First-principles data

Task: estimate the r2SCAN result for triclinic Nb6CeLa4CaO24 [P-1].
Answer: density 5.69 g/cm³, energy above competing phases 12 meV/atom and cohesive energy 6.93 eV/atom

Task: estimate the a learned potential, on a structure that the potential relaxed and DFT didn't result for monoclinic Ta5C3N [Cm].
Answer: volume by a learned potential, on a structure that it relaxed and DFT didn't 11.83 Å³ per atom, formation energy by a learned potential, on a structure that it relaxed and DFT didn't -0.809 eV per atom and energy above rivals by a learned potential, on a structure that it relaxed and DFT didn't 57 meV per atom